DFT results

Y2S2BrCl (Pmm2) by r²SCAN+rVV10 => average volume of yttrium atoms by Bader partitioning 14.5 Å3, average volume of sulfur atoms by Bader partitioning 31.9 Å3, average volume of bromine atoms by Bader partitioning 39.3 Å3, average volume of chlorine atoms by Bader partitioning 33.5 Å3
C7H12Cl3NO4 (#2) by r²SCAN+rVV10 => average volume of carbon atoms by Bader partitioning 7.0 Å3, average volume of hydrogen atoms by Bader partitioning 5.1 Å3, average volume of oxygen atoms by Bader partitioning 16.6 Å3, average volume of nitrogen atoms by Bader partitioning 12.6 Å3, average volume of chlorine atoms by Bader partitioning 28.7 Å3
CaLaCuAl7 (#99) by DFT (r2SCAN) => average volume of calcium atoms by Bader partitioning 14.4 Å3, average volume of lanthanum atoms by Bader partitioning 23.6 Å3, average volume of copper atoms by Bader partitioning 28.0 Å3, average volume of aluminum atoms by Bader partitioning 19.2 Å3
La5As4Se (#71) by r²SCAN+rVV10 => average volume of lanthanum atoms by Bader partitioning 23.1 Å3, average volume of arsenic atoms by Bader partitioning 35.5 Å3, average volume of selenium atoms by Bader partitioning 34.0 Å3
Ba2Pt4SnSb3 (#115) by DFT (r2SCAN) => average volume of barium atoms by Bader partitioning 25.2 Å3, average volume of platinum atoms by Bader partitioning 25.5 Å3, average volume of tin atoms by Bader partitioning 21.1 Å3, average volume of antimony atoms by Bader partitioning 23.0 Å3
Nb2Ru3Ge2 (#160) by DFT (r2SCAN) => average volume of niobium atoms by Bader partitioning 13.5 Å3, average volume of ruthenium atoms by Bader partitioning 17.3 Å3, average volume of germanium atoms by Bader partitioning 16.0 Å3
Ra2NiBr6 (#14) by r²SCAN+U+rVV10 => average volume of radium atoms by Bader partitioning 31.3 Å3, average volume of nickel atoms by Bader partitioning 11.0 Å3, average volume of bromine atoms by Bader partitioning 33.7 Å3
LiBa5GaN3F5 (#62) by DFT (r2SCAN) => average volume of lithium atoms by Bader partitioning 3.0 Å3, average volume of barium atoms by Bader partitioning 24.4 Å3, average volume of gallium atoms by Bader partitioning 15.7 Å3, average volume of nitrogen atoms by Bader partitioning 18.6 Å3, average volume of fluorine atoms by Bader partitioning 14.2 Å3